DFT results

| formula | symmetry | functional | density of states within about 0.2 eV of the Fermi energy [states/eV per atom] |
|---|---|---|---|
| monoclinic Co2La2Ge2N | C2/m | DFT-LDA | 0.890 |